First-principles data

Q: What does r2SCAN give for Zn on Ru's site in amorphous Ru46W28N26 (mean over sites) (remark: not checked against measurements; a learned potential made the glass; only 2 sites gave a value)?
A: The E_sub (vs. bulk Zn and bulk Ru) is 0.05 eV.

Q: What does r2SCAN+rVV10//rev-vdW-DF2 give for SiHCl2* on Si-terminated tetragonal WSi2(112) with Br* preadsorbed at 6.4 nm⁻² (slab area 1.24 × 10⁻¹⁴ cm² per cell) (remark: the same calculation in rev-vdW-DF2 missed its lab check on clean surfaces; the surface itself rearranges; the layer rearranges into a higher form than its reference, and a lower one may exist; an adsorbed state may be short-lived; the layer has a lower arrangement that the search missed)?
A: The ΔE_ads relative to the clean surface (positive = weaker adsorption) is 1.17 eV.

Task: estimate the LDA on r2SCAN+rVV10 geometries result for a free-standing (010) film of 6 cation layers cut from antipolar orthorhombic (Pbca) Hf0.5Zr0.5O2 (indexed on a 10.0 × 5.2 × 5.1 Å cell, Hf and Zr in alternate planes, with 5 H2O taken up on each face per 51 Å² cell) (remark: the same calculation in r2SCAN+rVV10 missed its lab check; the bare film is only metastable).
Answer: reaction energy per H2O taken up by the bare film (negative if exothermic) -1.668 eV

Task: estimate the RPBE//rev-vdW-DF2 result for the reaction SiH(CH3)3* → Si(CH3)3* + H* on Mo(110) precovered with 5.3 Br per nm² (1.12 nm² cell) (remark: the layer rearranges into a higher form than its reference, and a lower one may exist; the clean surface's value is doubtful; it binds differently on the clean surface).
Answer: difference in gas-referenced transition-state energy between the covered and clean surfaces (covered − clean) 0.43 eV